At the rev-vdW-DF2 level, Mo(cyclo[CCHCHCHCH])Cp adsorbed on Mo(111) shows a q_ads (Bader) of -1.25 e, a ΔΦ (after minus before adsorption) at one adsorbate per 1.55 nm² of -0.32 eV and a top harmonic vibrational frequency of the adsorbed species of 3110 cm⁻¹.
According to rev-vdW-DF2, Ru(10-11) slab carrying adsorbed Ru(cyclo[CCHCHCHCH]) has a q_ads (Bader) of -0.42 e, a ΔΦ (after minus before adsorption) at one adsorbate per 0.93 nm² of -0.83 eV and a top harmonic vibrational frequency of the adsorbed species of 3120 cm⁻¹.